{"formula": "HfTaC2", "sg": "P4/mmm", "xc": "PBE", "near-Fermi-level density of states (DOS, window half-width ≈ 0.2 eV) [states/eV per atom]": 0.265, "Fermi velocity averaged over the Fermi surface [10⁵ m/s]": 8.006}
{"formula": "KLaO6Ti2", "sg": "I-42m", "xc": "HSE06", "calculated bandgap energy [eV]": 3.34}